With PBEsol, we obtain for Fr$_2$TiH$_6$ [P$\bar{3}$m1] a bulk elastic modulus of 14 GPa.
With PBEsol, we obtain for AlYCu$_2$ [Fm$\bar{3}$m] a bulk elastic modulus of 103 GPa.